formula, symmetry, functional, result
Pb₃Ge₅, "R3m, #160", DFT (r2SCAN), density of states within about 0.2 eV of the Fermi level 0.351 states/eV per atom
MnAu₃Mg, "P2₁/m, #11", HISS, density of states within about 0.2 eV of the Fermi level 0.247 states/eV per atom; spin polarisation near the Fermi level -3.12 %; largest spin moment on one atom 4.567 μB
HfCo₄Zn₂Ge, "P4/mmm, #123", DFT (PBEsol), density of states within about 0.2 eV of the Fermi level 0.404 states/eV per atom; shear modulus (Hill average) 80.49 GPa; Young's modulus (Hill average) 212.3 GPa; elastic constant C11 315.0 GPa; elastic constant C12 98.91 GPa; elastic constant C13 173.7 GPa
Hf3SiC, Cmcm, mTASK, density of states within about 0.2 eV of the Fermi level 0.420 states/eV per atom